According to DFT-LDA, a sheet of β-InSe (space group P63/mmc) (2 layers) has an ionization energy of 5.88 eV.
At the HSE06@PBE level, a (11-20)-oriented surface of wurtzite cadmium sulphide (12.6 Å thick film) shows an ionization energy of 6.73 eV. Experimentally, CdS (P63mc) has an ionisation energy of 7.21 eV.